DFT results

When NaMnAsPO<sub>7</sub> (P1) is calculated with r2SCAN, the net spin moment is 0.0 μB per atom.
When InCrSe<sub>3</sub> (P-3m1) is calculated with r2SCAN+rVV10 (remark: the magnetic order is undecided), the net spin moment is 0.6 μB per atom.
When TiB<sub>4</sub> (Immm) is calculated with PBE, the shear modulus G is 188.8 GPa and the modulus of elasticity is 442 GPa.
We ran r2SCAN+rVV10 on Tl<sub>3</sub>PbF<sub>5</sub> (I4) and found that its theoretical bandgap energy is 1.8 eV.
We ran r2SCAN on TiFe6Ge6 (P6/mmm) and found that its volumetric mass density is 7.70 g/cm3, its ΔE vs. competing phases is 3 meV/atom, its cohesive energy (E<sub>coh</sub>) is 4.45 eV/atom and its N(E<sub>F</sub>) is 0.16 per eV per atom.
When Cs<sub>3</sub>GaPb<sub>4</sub> (Cmc2<sub>1</sub>) is calculated with HSE06, the theoretical bandgap energy is 1.1 eV.
When Ti3MnC3N (Pm-3m) is calculated with r2SCAN, the volume is 10 Å^3/atom.
We ran an optimally tuned hybrid on NaSi (P-43n) and found that its theoretical bandgap energy is 1.4 eV.